We ran HSE06 ΔSCF on r2SCAN+rVV10 geometries on a surface Zr atom (bonded to 6 O, and to O of the adsorbate; 1.2 Å below the adsorbate-free surface's top heavy atom) beside intact adsorbed SiMe3(OMe) on hydroxylated monoclinic ZrO2(-111), with 4.5 bridging OH per nm² (coverage 0.75 per nm²) (remark: its lab check passed, but had no case like this; its calibration, in a metal, may not carry over; a bond of the surface opens; less sure for a transition metal in a compound) and found that its Zr 3d5/2 core-level binding energy (CLBE, from the surface's pre-adsorption vacuum level, aligned to one measured peak) is 186.51 eV. We ran PBEsol on r2SCAN geometries on zirconium diffusing by the vacancy mechanism in TiSi2 (Cmcm) (Ti-site substitution plus Ti vacancy, a < c < b cell convention) (remark: the same calculation in r2SCAN missed its lab check; an upper bound) and found that its activation energy of diffusion at a fixed vacancy concentration is 5.66 eV.